Computed values

Mg3ZnS4 (Pmn2_1) was studied in r²SCAN, where its mass per unit volume equals 2.53 g cm⁻³, its energy relative to competing phases equals 24 meV per atom and its cohesive energy Ec equals 3.77 eV atom⁻¹.
Within r2SCAN+rVV10, GePSe (Pnna) is found to have a mass per unit volume of 4.14 g cm⁻³, an energy relative to competing phases of -9 meV per atom and a cohesive energy Ec of 3.61 eV atom⁻¹.